DFT results

At the linear response in PBEsol level, orthorhombic Ti2MoB2 (space group Cmmm) shows a λ of 0.42.